Compound; Space group; Functional; Lattice constant a [Å]; Lattice constant c [Å]
Ga5AlN5P; P3m1; DFT-PBE; 3.299; 16.42